HSE06 run on Y₆C₃Se₂ in C2/m, neutral carbon-site vacancy (V_C) (site 2 of 2), 33-atom simulation cell finished: density of states within about 0.4 eV of the Fermi level = 0.322 states/eV per atom
r²SCAN run on Zr4BN2 in Cmcm, C substituting for N, 1 in 12 finished: lattice constant a = 3.327 Å, lattice constant b = 10.76 Å, lattice constant c = 11.20 Å, mean distance from the doped site to its 6 nearest neighbours = 2.295 Å, change in volume per atom = 0.411 %
optB88-vdW run on Cr23C6 in Fm-3m, Lu substituting for Cr (3-fold site), 1 in 23 finished: density of states within about 0.4 eV of the Fermi level = 0.855 states/eV per atom
SevenNet-l3i5 (machine-learned potential) run on ordered NiGe₀.₂₅Si₀.₇₅ in Pmn2₁ (remark: without LO-TO splitting) finished: highest zone-center phonon = 368 cm-1